When Fe at the Bi position (FeBi) in Ba2SnBiO6 in Fm-3m (1 in every 4 substituted) is calculated with MS-PBEl, the density of electronic states g(E) within roughly 0.4 eV on either side of the Fermi level is 0.079 states/eV per atom, the spin polarization near the Fermi level is -9.38 %, the M_tot per cell is 4.798 μ_B and the maximum spin magnetic moment on a single atom is 4.051 μ_B. When Mo at the Mn position (MoMn) in manganese aluminum (MnAl) in Pm-3m (1 in every 16 substituted) is calculated with r2SCAN+rVV10, the density of electronic states g(E) within roughly 0.4 eV on either side of the Fermi level is 0.516 states/eV per atom, the spin polarization near the Fermi level is -42.00 %, the M_tot per cell is 50.39 μ_B and the maximum spin magnetic moment on a single atom is 3.481 μ_B. When a neutral vacancy on the Sc sublattice (VSc) in Sc2HfS4 in Cmmm (28 atoms per supercell) is calculated with vdW-DF-C09, the density of electronic states g(E) within roughly 0.4 eV on either side of the Fermi level is 0.346 states/eV per atom. When Mg2Al3B10 in P6/mmm is calculated with PBEsol, the elastic tensor component C33 is 409.9 GPa, the elastic tensor component C44 is 39.90 GPa and the Poisson's ratio (Hill) is 0.226. We ran r2SCAN on Zn substituting for Pt in Nb2Mn3Pt in R-3m (1 in 4) and found that its lattice constant a is 4.741 Å, its unit-cell edge length c is 12.66 Å, its ⟨d⟩ from the doped site to its 12 NNs is 2.638 Å and its change in cell volume per atom is -0.899 %. When the (11-20) surface of Ca2LaBiO6 in R-3 (6.0 Å film) is calculated with HSE06, the ⟨dNN⟩ is 2.123 Å, the geometric slab thickness excluding atomic radii is 5.021 Å and the minimum nearest-neighbour distance is 1.990 Å. We ran PBEsol on a neutral vacancy on the Te sublattice (VTe) in BeZnSeTe in Pmm2 (32-atom simulation cell, with respect to the elemental phases) and found that its formation energy E_f is 2.73 eV. When Nb3Al2C (001) in P4_132 (3.5 Å slab) is calculated with r2SCAN, the surface energy γ is 2.72 J m-2. We ran LDA on a free-standing 2D crystal of CoI3 in C2/m (2-layer slab) (remark: doubtful) and found that its me* is 3.74 m_e. When the (10-10) surface of BaGdO3 in R-3c (7.1 Å film) is calculated with HSE06, the EA is 3.76 eV. When H at the O position (HO) in spinel nickel orthogermanate (1 in every 16 substituted) is calculated with r2SCAN+rVV10, the M_tot per cell is 15 μ_B and the maximum spin magnetic moment on a single atom is 1.681 μ_B. When ilmenite-type zinc metagermanate is calculated with evGW0@r2SCAN, the calculated widest band gap in the vicinity of the Fermi level is 4.910 eV and the calculated HOMO-LUMO gap is 4.910 eV. When Ti4InSiC2 in P-6m2 is calculated with r2SCAN, the density of electronic states g(E) within roughly 0.4 eV on either side of the Fermi level is 0.375 states/eV per atom. When Mg2In7 (0001) in P-31m (21.9 Å slab) is calculated with WC (remark: doubtful: the k-mesh, or the interpolation on it, may be too coarse), the density of electronic states g(E) within roughly 0.2 eV on either side of the Fermi level is 0.367 states/eV per atom. When Cu at the Ag position (CuAg) in Pd2Au5Ag in Pbam (1 in every 4 substituted) is calculated with HSE06, the substitution energy E_sub is 0.00 eV. When a free-standing 2D crystal of 1T-palladium diselenide (1L nanosheet) is calculated with rVV10, the cleavage energy Ecl is 0.67 J m-2. We ran HSE06 on Zn at the Pt position (ZnPt) in ScRh2PtB in P2/m (1 in every 6 substituted) (remark: doubtful: it includes the strain energy of another functional's geometry) and found that its substitution energy E_sub is 1.94 eV. When Pt at the Si position (PtSi) in iron disilicide (FeSi2) in P4/mmm (doped with 12.5% platinum) is calculated with WC (remark: doubtful: the average over energy may be far from the value at the Fermi level itself, and can even change the other way), the density of electronic states g(E) within roughly 0.4 eV on either side of the Fermi level is 0.534 states/eV per atom. When Ta2MoWS3Se5 in Cm is calculated with mTASK, the calculated Eg is 0.00 eV. When a (001)-oriented surface of potassium monouranate (K2UO4) in I4/mmm (6.6 Å slab) is calculated with HSEsol, the EA is 0.78 eV. We ran SevenNet-0 (machine-learned potential) on the (10-10) surface of Zr6CO2 in P-31m (19.5 Å film) and found that its surface energy γ is 0.88 J m-2. We ran r2SCAN on IrCoRhAl4 in Amm2 and found that its mean interatomic distance between cobalt and its 12 nearest neighbouring atoms is 2.626 Å. When La3InGe (110) in Fmmm (8.7 Å slab) is calculated with r2SCAN, the ⟨dNN⟩ is 2.996 Å, the geometric slab thickness excluding atomic radii is 7.936 Å and the minimum nearest-neighbour distance is 2.848 Å. When ordered Mg0.75Zn0.25Ga (100) in Immm (6.0 Å slab) is calculated with HSE06, the density of electronic states g(E) within roughly 0.2 eV on either side of the Fermi level is 0.327 states/eV per atom. When LaNiRuAl2 in P4/nmm is calculated with PBEsol, the lattice constant a is 4.366 Å, the unit-cell edge length c is 9.400 Å, the D_calc is 6.535 g cm⁻³, the ⟨dNN⟩ is 2.569 Å and the mean interatomic distance between ruthenium and its 4 nearest neighbouring atoms is 2.485 Å. We ran PBEsol on a (100)-oriented surface of aluminum(III) oxide (Al2O3) in Cmc2_1 (19.4 Å slab) and found that its EA is 6.79 eV. In experiments on Al2O3 (amorphous), the electron affinity is 3 eV. When a neutral vacancy on the Pd sublattice (VPd) (site 1 of 3) in Pd5Sn in Cmmm (36-atom supercell, Pd-rich conditions) is calculated with r2SCAN, the formation energy E_f is 0.75 eV. When ordered Mg0.5Cd0.5O in Pmmn is calculated with PBEsol, the shear modulus (VRH average) is 70.88 GPa, the E_VRH is 183.5 GPa, the Poisson's ratio (Hill) is 0.295, the polycrystalline longitudinal elastic wave velocity vl is 6.247 km/s and the polycrystalline shear wave velocity is 3.371 km/s. When Si at the Al position (SiAl) (site 3 of 4) in Ru5Rh2Al7 in P2/m (1 in every 14 substituted) is calculated with PBEsol, the substitution energy E_sub is -0.45 eV. We ran HSE06+D3 on neutral interstitial Sn (Sn_{i}) in MgSn3Zn2O6 in Pmm2 (24 atoms per supercell) and found that its calculated widest band gap in the vicinity of the Fermi level is 0.551 eV and its calculated HOMO-LUMO gap is 0.551 eV. We ran r2SCAN on the (100) surface of Ni3Al in Pmmn (8.1 Å film) and found that its density of electronic states g(E) within roughly 0.2 eV on either side of the Fermi level is 1.331 states/eV per atom. We ran PBEsol on a neutral S vacancy (next to 2 In, 1 Mg and 1 Sn) in MgSnIn4S8 in R3m (28-atom cell, from the pure elements) and found that its formation energy E_f is 1.73 eV.